Computed values

PdAu (space group Pm-3m) (on the lattice of PdCu) was studied in DFT (PBE), where its density of states within about 0.2 eV of the Fermi level equals 0.548 states/eV per atom.

WReSe4 (tungsten rhenium selenide) (space group P-6m2) was studied in DFT (PBE), where its density of states within about 0.2 eV of the Fermi level equals 0.555 states/eV per atom.

Within DFT (PBE), Hg2CrGe2 (mercury chromium germanide) (space group Imm2) is found to have a density of states within about 0.2 eV of the Fermi level of 0.349 states/eV per atom, a spin polarisation near the Fermi level of 20.69 % and a largest spin moment on one atom of 3.651 μB.

Within DFT (PBEsol), ThCr2Si2-type SrPd2Sb2 is found to have a density of states within about 0.2 eV of the Fermi level of 0.371 states/eV per atom.

CoNiGeSi (space group P4mm) was studied in RPBE (remark: doubtful), where its density of states within about 0.2 eV of the Fermi level equals 0.493 states/eV per atom.

Within PBE+D3(BJ), ReWS2Se2 (space group P3m1) (at 4.5 gigapascals) is found to have a density of states within about 0.2 eV of the Fermi level of 0.424 states/eV per atom.

the W-Mn-Sn compound WMn2Sn (space group Fm-3m) was studied in DFT (LDA) (remark: doubtful), where its density of states within about 0.2 eV of the Fermi level equals 0.348 states/eV per atom.

epsilon-iron was studied in TPSS, where its density of states within about 0.2 eV of the Fermi level equals 1.138 states/eV per atom and its mean Fermi velocity equals 3.914 10⁵ m/s.

ZrPtSe4 (zirconium platinum selenide) (space group P-3m1) was studied in PBE+D3(BJ), where its density of states within about 0.2 eV of the Fermi level equals 0.175 states/eV per atom, its Drude plasma energy (mean over directions) equals 1.566 eV, its Drude plasma energy (in the basal plane) equals 1.655 eV, its Drude plasma energy (along c) equals 1.373 eV, its resistivity times mean free path, ρλ (mean over directions) equals 67.64 10⁻¹⁶ Ω m² and its resistivity times mean free path, ρλ (in the basal plane) equals 57.29 10⁻¹⁶ Ω m².

Pt2Ge3 (platinum germanide) (space group P-3m1) was studied in DFT (PBEsol), where its density of states within about 0.2 eV of the Fermi level equals 0.486 states/eV per atom.

Within LAK, the Ce-Zr-Ni compound CeZrNi4 (space group F-43m) is found to have a density of states within about 0.2 eV of the Fermi level of 1.302 states/eV per atom.

Within DFT (PBE), hcp Zn (space group P63/mmc) (+2% uniaxial strain along [0001]) is found to have a density of states within about 0.2 eV of the Fermi level of 0.193 states/eV per atom and a uniaxial stress, positive in tension of 2.317 GPa.

ordered Hf0.5Ti0.5Si (space group P21/m) (strained +3.38% in shear between [010] and [100]) was studied in DFT (PBEsol), where its density of states within about 0.2 eV of the Fermi level equals 0.273 states/eV per atom, its energy relative to the unstrained cell equals 5.114 meV/atom and its shear stress equals 3.027 GPa.

Within optB88-vdW, niobium disulfide (NbS2) (space group R-3m) is found to have a density of states within about 0.2 eV of the Fermi level of 0.637 states/eV per atom, a mean Fermi velocity of 4.105 10⁵ m/s, a Drude plasma energy (mean over directions) of 4.203 eV, a Drude plasma energy (in the basal plane) of 5.058 eV, a Drude plasma energy (along c) of 1.348 eV and a resistivity times mean free path, ρλ (mean over directions) of 13.26 10⁻¹⁶ Ω m².

Within MS2, Ti3Co3Si2Ge (space group P-6) is found to have a density of states within about 0.2 eV of the Fermi level of 0.610 states/eV per atom, a spin polarisation near the Fermi level of 13.58 % and a largest spin moment on one atom of 0.295 μB.

Li4NiPdAs4 (lithium nickel palladium arsenide) (space group C2/m) (biaxial ε∥ = +1%, (001) plane) was studied in rSCAN, where its density of states within about 0.2 eV of the Fermi level equals 0.176 states/eV per atom.